Simulation summary

compound & symmetry & case & functional & shortest Al-N distance (among the unstrained crystal's neighbours, at the highest stress) [Å] & longest Al-N distance (among the unstrained crystal's neighbours, at the highest stress) [Å] \\
\hline
AlN & F-43m, #216 & in tension along [111], other stresses relaxed & r²SCAN & 1.9 & 2.21 \\